Simulation summary

orthorhombic Zr3NiPt2In2Te (space group Imm2, orthorhombic) by GGA-PBEsol -> ΔE_f -0.79 eV per atom
cubic Nd3Au3Sb4 (space group I-43d, cubic) by r²SCAN -> ΔE_f -1.01 eV per atom
triclinic Ba4Sc7HfZr4SbS23 (space group P1, triclinic) by r²SCAN+rVV10 -> ΔE_f -2.09 eV per atom
monoclinic Ir2Ge5 (space group C2/c, monoclinic) by r²SCAN -> ΔE_f -0.15 eV per atom
orthorhombic Ag2ZrSiO5 (space group Pnma, orthorhombic) by HSEsol -> ΔE_f -2.21 eV per atom
tetragonal NdSiTe (space group P4/nmm, tetragonal) by r²SCAN+rVV10 -> ΔE_f -0.90 eV per atom
rhombohedral AcOF (space group R-3m, rhombohedral) by r²SCAN -> ΔE_f -4.13 eV per atom
monoclinic MnPd2Cd (space group P2/m, monoclinic) by r²SCAN -> ΔE_f -0.48 eV per atom
Cs2BeSiH6 (space group P3m1) by r²SCAN -> ΔE_f -0.24 eV per atom
U3Zr2C5 (space group C2/m) by r²SCAN -> ΔE_f -0.55 eV per atom
triclinic Na18LiSr2Mg19RhBi19 (space group P1, triclinic) by r²SCAN+rVV10 -> ΔE_f -0.51 eV per atom
monoclinic Ag2CdSiSe3S (space group Cm, monoclinic) by r²SCAN+rVV10 -> ΔE_f -0.44 eV per atom
orthorhombic Ca4(CN2)N2 (space group Pnma, orthorhombic) by HSE -> ΔE_f -0.79 eV per atom
hexagonal Zr3Tl2B4 (space group P-6m2, hexagonal) by r²SCAN -> ΔE_f -0.70 eV per atom
orthorhombic ZrSi (space group Cmcm, orthorhombic) by r²SCAN -> ΔE_f -0.80 eV per atom; vs lab value: ZrSi (FeB type, Pnma): formation enthalpy = -37 kcal/mol, or -0.802 eV/atom (298 K)
orthorhombic Sr3AsN (space group Pnma, orthorhombic) by r²SCAN -> ΔE_f -1.10 eV per atom
Hf35TlSn3GeC28Sb10 (space group R3) by r²SCAN -> ΔE_f -0.88 eV per atom
monoclinic Na2ZnO2 (space group P2_1/c, monoclinic) by r²SCAN -> ΔE_f -1.54 eV per atom; vs lab value: Na2ZnO2 (phase not stated): formation enthalpy = -188 kcal/mol (298 K)
monoclinic Sn4Se3S5 (space group Cm, monoclinic) by r²SCAN+rVV10 -> ΔE_f -0.48 eV per atom
orthorhombic AgB3O5 (space group P2_12_12_1, orthorhombic) by HSE -> ΔE_f -2.12 eV per atom
tetragonal HfGaAlGe (space group I-4m2, tetragonal) by r²SCAN -> ΔE_f -0.35 eV per atom
NiMnF8 (space group C2/m) by r²SCAN+rVV10 -> ΔE_f -2.07 eV per atom
monoclinic Li2GeSe3 (space group P2_1/c, monoclinic) by r²SCAN+rVV10 -> ΔE_f -0.86 eV per atom
rhombohedral Ba3As2S6 (space group R3c, rhombohedral) by optB86b-vdW -> ΔE_f -1.39 eV per atom